Formula & Symmetry & System & Theory & Remark & Electronic DOS in a window of about ±0.4 eV centered on the Fermi energy [states/eV per atom] \\
\hline
WC-type NbN & P-6m2 & neutral N self-interstitial, 54-atom cell & PBEsol & - & 0.156 \\
rock-salt NbC & Fm-3m & - & LDA & - & 0.374 \\
LaRh3B & Pm-3m & P substituting for B, 1 in 8 & r²SCAN & doubtful & 0.447 \\
LaScTiBiO6 & Pm & - & PBEsol & doubtful & 0.045 \\
alpha-Ti & - & substitutional Zr impurity, 1 in 36 & PBEsol & - & 1.216 \\
WTiSe2Te2 & P-6m2 & neutral Se-on-Te antisite, 24-atom cell & LDA & - & 0.452 \\
ordered Hf0.2Ti0.8Se2 & P-3m1 & - & PBE & - & 0.290 \\
PdNiSi2 & Pmn21 & Fe substituting for Pd, 1 in 8 & r²SCAN & - & 0.271 \\